* amorphous ternary oxide containing indium and gallium in a mole ratio of 1 to 2, Ga atom (bonded to 4 O; 2.54 Å from the defect) at an O vacancy (charge 0; the missing O was bonded to 1 In and 2 Ga; nearest metals Ga at 1.5 Å, In at 1.5 Å, Ga at 2.5 Å, Ga at 3.3 Å and In at 3.4 Å): LAK on r2SCAN geometries (remark: such values missed their lab check; a learned potential made the glass) ⁷¹Ga QCC (C_Q) 31.4 MHz
* amorphous In-Ga oxide (In:Ga = 1:5), Ga atom (bonded to 4 O at 1.85 to 1.91 Å), defect-free, quenched sample 5: r2SCAN (remark: such values missed their lab check; a learned potential made the glass) ⁷¹Ga QCC (C_Q) 19.4 MHz, EFG asymmetry parameter η 0.73
* amorphous ternary oxide containing gallium and zinc in a mole ratio of 2 to 1, Ga atom (bonded to 5 O at 1.85 to 2.07 Å), melt-quench model no. 3, without defects: HSE06 on r2SCAN geometries (remark: such values missed their lab check; a learned potential made the glass) ⁷¹Ga QCC (C_Q) 19.9 MHz
* amorphous oxide with a metal composition of In:Ga:Zn = 1:4:1, Ga atom (bonded to 4 O; 2.34 Å from the defect) at interstitial H (charge +1; as a hydroxyl; nearest metals Ga at 2.3 Å, In at 2.8 Å, Ga at 3.0 Å, Zn at 3.1 Å and Ga at 3.2 Å): r2SCAN (remark: such values missed their lab check; a learned potential made the glass; includes a lasting rearrangement of the glass) ⁷¹Ga QCC (C_Q) 18.0 MHz, EFG asymmetry parameter η 0.47